First-principles data

We ran MS2 on tetragonal Mn2RuGa (P4/mmm) (remark: not the ground state) and found that its formation enthalpy is -0.15 eV/atom. We ran DFT-PBEsol on tetragonal ScTaP2 (P4/mmm) and found that its formation enthalpy is -1.04 eV/atom. When trigonal BAl2P2As (P3m1) is calculated with r²SCAN+SOC (remark: doubtful: it includes the strain energy of another functional's geometry), the formation enthalpy is -0.39 eV/atom. We ran hybrid DFT (HSE06) on rhombohedral La4CuAg2In (R-3m) (remark: doubtful: it includes the strain energy of another functional's geometry) and found that its formation enthalpy is -0.34 eV/atom. When tetragonal Mg5Pd4Fe (P4/mmm) is calculated with DFT-PBEsol, the formation enthalpy is -0.48 eV/atom. We ran DFT (r2SCAN) on hexagonal CaZnPH (P6_3mc) and found that its formation enthalpy is -0.83 eV/atom. When rhombohedral InGeP (R3m) is calculated with BLYP (remark: doubtful: it includes the strain energy of another functional's geometry), the formation enthalpy is 0.08 eV/atom. We ran SevenNet-l3i5 (machine-learned potential) on tetragonal Hf4CrC2N3 (I4mm) (remark: not the ground state) and found that its formation enthalpy is -1.20 eV/atom. We ran OFR2 on orthorhombic YPdMn (Pmma) (remark: not the ground state; doubtful: it includes the strain energy of another functional's geometry) and found that its formation enthalpy is -0.20 eV/atom. When orthorhombic Hg3GeS2Se2 (Cmmm) is calculated with DFT-PBEsol, the formation enthalpy is -0.12 eV/atom. When tetragonal Ir2PtAl3 (P4/mmm) is calculated with DFT (LDA), the formation enthalpy is -0.98 eV/atom. We ran DFT (r2SCAN) on orthorhombic ordered Ge0.375Sn0.625 (Fmm2) and found that its formation enthalpy is 0.05 eV/atom. When Pb2TiO4 (I4/mmm) is calculated with RPA@r²SCAN, the formation enthalpy is -2.05 eV/atom. When Nb4CrFe3 (P4/mmm) is calculated with DFT (r2SCAN) (remark: doubtful), the formation enthalpy is 0.07 eV/atom. When cubic VFe3 (Pm-3m) is calculated with MS-B86bl (remark: doubtful), the formation enthalpy is -0.05 eV/atom. When hexagonal Ta2Ir3Co3 (P-6m2) is calculated with PET-OMat-S (machine-learned potential), the formation enthalpy is -0.44 eV/atom. We ran PET-OMat-S (machine-learned potential) on orthorhombic In4Al3Sb4As3 (Imm2) and found that its formation enthalpy is -0.18 eV/atom. We ran DFT-PBEsol on tetragonal TaAu2Cu (P4/mmm) and found that its formation enthalpy is -0.09 eV/atom. We ran DFT (r2SCAN) on hexagonal TaMnPd6 (P-6m2) and found that its formation enthalpy is -0.45 eV/atom. When hexagonal Ti2ZrRuN4 (P-6m2) is calculated with RPA@r²SCAN, the formation enthalpy is -0.85 eV/atom. We ran hybrid DFT (HSE06) on Na4CuBr5 (R3m) and found that its formation enthalpy is -1.43 eV/atom. We ran DFT (LDA) on monoclinic Li5PO5 (C2/m) and found that its formation enthalpy is -2.34 eV/atom. When tetragonal BaNb5O8 (P4/m) is calculated with r²SCAN+D3(BJ), the formation enthalpy is -2.74 eV/atom. When cubic neptunium phosphide (Pm-3m) is calculated with mBEEF, the formation enthalpy is -0.39 eV/atom. We ran DFT-PBEsol on monoclinic RbTlP (C2/m) and found that its formation enthalpy is -0.19 eV/atom. We ran PET-OMat-S (machine-learned potential) on tetragonal Gd3Si2 (P4/mbm) and found that its formation enthalpy is -0.69 eV/atom. We ran hybrid DFT (HSE06) on rhombohedral ordered LuTe0.5S0.5 (R-3m) and found that its formation enthalpy is -1.66 eV/atom. We ran PET-MAD-S 1.6 (machine-learned potential) on NbV2Ge (Ama2) and found that its formation enthalpy is -0.32 eV/atom. When trigonal Hf2ZrSe3Te3 (P3m1) is calculated with DFT (r2SCAN) (remark: doubtful: it includes the strain energy of another functional's geometry), the formation enthalpy is -1.28 eV/atom. We ran rev-vdW-DF2 on trigonal ordered Al0.5In0.5SiS3 (P312) and found that its formation enthalpy is -0.80 eV/atom. When AgNiAl2 (Pmma) is calculated with DFT (LDA) (remark: doubtful: it includes the strain energy of another functional's geometry), the formation enthalpy is -0.37 eV/atom. We ran DFT (r2SCAN) on orthorhombic Zr3Bi2P (Cmcm) and found that its formation enthalpy is -0.76 eV/atom.